1. orthorhombic calcium indium antimonide (Ca5In2Sb6) (No. 55): r2SCAN+rVV10 magnetic moment 0.00 Bohr magnetons per atom
2. rhombohedral Na4Hf2Si3O12 (No. 167): r2SCAN crystal density 4.51 g/cm3, decomposition energy ΔE_d (compound minus competing phases) 0 meV per atom, cohesive energy E_c 6.11 eV atom⁻¹
3. orthorhombic K2Hg3Ge2Se8 (No. 41): r2SCAN+rVV10 magnetic moment 0.00 Bohr magnetons per atom
4. orthorhombic rubidium thallium selenide (RbTlSe3) (No. 36): r2SCAN+rVV10 crystal density 5.63 g/cm3, cohesive energy E_c 2.86 eV atom⁻¹
5. monoclinic Cu2HgSiSe3S (No. 8), neutral Cu vacancy (V_Cu), μ_Cu at the Cu-rich limit: r2SCAN E_f 0.22 eV
6. monoclinic indium aluminum phosphide (InAl2P3) (No. 9): r2SCAN mean atomic volume 22.1 A^3/atom
7. monoclinic intermetallic LaAu2In3 (No. 12): r2SCAN crystal density 10.04 g/cm3, decomposition energy ΔE_d (compound minus competing phases) 31 meV per atom, cohesive energy E_c 3.59 eV atom⁻¹, DOS at the Fermi level 0.31 per eV per atom
8. triclinic lutetium titanium oxide (Lu4Ti3O12) (No. 2), (02-1) slab: r2SCAN surface energy 0.83 J/m2
9. rhombohedral thallium magnesium scandium oxide (TlMg8Sc15O32) (No. 166), spin polarisation off: r2SCAN0 crystal density 3.95 g/cm3
10. MnFe5Al6 (C2/m): r2SCAN crystal density 5.43 g/cm3, decomposition energy ΔE_d (compound minus competing phases) 64 meV per atom, cohesive energy E_c 4.21 eV atom⁻¹, DOS at the Fermi level 0.47 per eV per atom
11. monoclinic ordered Mg0.75Zn0.25O (No. 8), Al interstitial (Al_i): the study of a defect in DD-RSH-CAM (with r2SCAN's lattice and size correction) depth of the deepest CTL from the closest band edge (DD-RSH-CAM functional) 2.42 eV
12. tetragonal rubidium tin telluride (Rb2SnTe5) (No. 140): an optimally tuned hybrid (PBE-based) optimally tuned α_SR 33.1 %, position variance ⟨r²⟩ − ⟨r⟩² of the tuning Wannier function 2.83 Å²
13. cubic dititanium carbide, N interstitial (N_i): r2SCAN binding energy of a single interstitial N atom 4.32 eV, relaxation volume of one N interstitial -1.5 Å3, change in total magnetic moment of the cell on adding one N atom 0.00 Bohr magnetons
14. Sr2NiO3F (I4mm): r2SCAN (remark: the magnetic order is undecided) maximum on-site magnetic moment 0.87 Bohr magnetons, saturation magnetic polarisation J_s 0.13 T, abs(P(E_F)) 100 %, lowest energy among non-FM spin configurations, referenced to FM 0.0 meV per magnetic atom
15. La5RuTe4 (I4/m), (001) surface: r2SCAN+rVV10 WF 3.21 eV
16. rhombohedral intermetallic Fe53Rh (No. 155): r2SCAN ΔH_f 0.14 eV atom⁻¹
17. MnGa31Sb24As8 (Cm): r2SCAN+rVV10 shear elastic modulus 32 GPa, Young's modulus 82 GPa
18. orthorhombic calcium cerium germanide (CaCeGe2) (No. 63): r2SCAN+rVV10 elongation of the Wulff shape 1.35, Wulff shape flatness 1.02, largest {hkl} Wulff area fraction 37 %, weighted surface energy γ̄ (Wulff shape) 0.992 J/m2, energy of formation for a particle 5 nanometres in size -0.602 eV atom⁻¹, degree of sphericity of the equilibrium crystal habit 0.93
19. tetragonal Fe5GeB2 (No. 140), (100) slab, slab: large: r2SCAN E_ad of F using r²SCAN -1.664 eV
20. triclinic strontium metasilicate (No. 2): HSE06 calculated min. direct gap 6.17 eV, crystal density 3.81 g/cm3, decomposition energy ΔE_d (compound minus competing phases) 20 meV per atom; vs experimental value: SrSiO3 (hexagonal SrSiO3): density = 3.65 g/cm³ (single crystal)
21. tetragonal tantalum nitride (Ta4N5) (No. 87), (001) slab: r2SCAN r2SCAN energy change on adsorption of H2 without dissociation -0.22 eV
22. Sr3(BO3)2 (R-3c), interstitial H: r2SCAN, against HSE06's band edges donor depth below E_c 2.72 eV, depth of the defect's deepest level from the nearer band edge 2.72 eV, acceptor level above the VBM 3.56 eV, ΔE_form(H_i, q = +1, E_F = E_VBM) for a H2 gas reservoir -1.30 eV
23. rhombohedral zirconium oxide (Zr4O) (No. 148): r2SCAN+rVV10 bulk modulus 130 GPa
24. tetragonal intermetallic Pd2Pt3 (No. 139), (105) slab: the study of adsorption in HSE06 (starting from r2SCAN's structures) HSE06 adsorption energy of H -0.60 eV, CO adsorption energy (HSE06) -1.849 eV, HSE06 adsorption energy difference E_ads(H) − E_ads(CO) 1.25 eV
25. rhombohedral hafnium tin telluride (HfSn15Te16) (No. 166): r2SCAN+rVV10 ΔH_f -0.27 eV atom⁻¹
26. tetragonal iron nickel boride (Fe2NiB) (No. 82), (231) slab: r2SCAN surface energy 2.54 J/m2
27. hexagonal scandium rhodium germanide (ScRh3Ge2) (No. 194): r2SCAN crystal density 9.12 g/cm3, decomposition energy ΔE_d (compound minus competing phases) 9 meV per atom, cohesive energy E_c 5.52 eV atom⁻¹, DOS at the Fermi level 0.32 per eV per atom
28. tetragonal ordered AlSb0.5P0.5 (No. 122), (211) slab: r2SCAN surface energy 0.88 J/m2
29. cubic cobalt nickel silicide (Co3NiSi8) (No. 221): revTPSS calculated band gap 0.00 eV
30. orthorhombic barium tantalum oxide (Ba2Ta2O7) (No. 63), (010) slab: the study of adsorption in HSE06+D4 (starting from r2SCAN's structures) HSE06-D4 adsorption energy of OH 2.44 eV
31. wolframite-type indium tantalate, start: r²SCAN: GW (G₀W₀@r2SCAN) calculated band gap 5.73 eV
32. namansilite (NaMnSi2O6), ion: Cu, by: interstitial, directions: 1: a search for hops corrected in HSE06 (with a learned potential, which alone relaxed some or all structures) (remark: here with no correction for the supercell's size) copper interstitial migration energy along the most favorable pathway (HSE06) 0.82 eV